First-principles data

With PBEsol, we obtain for the (001) surface of IrSbTe (space group P213) (6.4 Å film) a surface energy of 1.09 J/m².
With PET-MAD-S 1.6 (machine-learned potential), we obtain for the (11-20) surface of Na4AgCl5 (space group R-3m) (7.9 Å film) a surface energy of 0.38 J/m².
With r2SCAN+SOC, we obtain for the (100) surface of Nb5In2 (space group C2/m) (9.9 Å film) a work function of 3.70 eV.
Calculations on Hf3Cr3AsP2 (space group P-62m) with r2SCAN+rVV10 yield a density of states within about 0.4 eV of the Fermi level of 0.678 states/eV per atom and an energy of mixing from HfCrP and HfCrAs in the P-62m structure of 31.70 meV/atom.
Calculations on Ge at the Mn position (GeMn) in MnAl intermetallic (space group Pm-3m, cubic) (1 in 16) with PBEsol+DMFT yield a largest lasting moment of a d shell in the paramagnet of 2.567 μB and a largest instantaneous moment of a d shell of 2.939 μB.
Calculations on potassium copper sulfide (KCuS) (space group Pnma, orthorhombic) with r2SCAN yield a calculated widest gap near the Fermi level of 1.946 eV and a calculated gap between filled and empty levels of 1.946 eV.
With PBEsol, we obtain for Zr5Ga3 intermetallic (space group I4/mcm, tetragonal) an elastic constant C33 of 183.2 GPa, an elastic constant C44 of 36.70 GPa, a Poisson's ratio (Hill average) of 0.302, a longitudinal speed of sound in a polycrystal of 5.145 km/s, a transverse speed of sound in a polycrystal of 2.738 km/s and an elastic Debye temperature of 339.2 K.
With BEEF-vdW, we obtain for a neutral O monovacancy (VO) (site 10 of 12) in W2CrTeO12 (space group P1, triclinic) (32-atom cell) a calculated widest gap near the Fermi level of 1.370 eV and a calculated gap between filled and empty levels of 1.370 eV.
As measured, AlN (adamantine, P63mc) has a band gap of 6.2 eV (300 K). With HSE06, we obtain for rock-salt AlN a calculated widest gap near the Fermi level of 6.089 eV and a calculated gap between filled and empty levels of 6.089 eV.
Calculations on a (010) slab of MgHg2SeTe2 (space group Cm, monoclinic) (4.5 Å film) with r2SCAN yield an ionization potential of 5.67 eV.
Calculations on Zr4Ta4Se15S (space group P3m1, trigonal) with HISS yield a density of states within about 0.4 eV of the Fermi level of 0.286 states/eV per atom.
With r2SCAN, we obtain for IrCo4 (space group I4/mmm) (remark: doubtful: it includes the strain energy of another functional's geometry) an energy of formation of 0.06 eV per atom.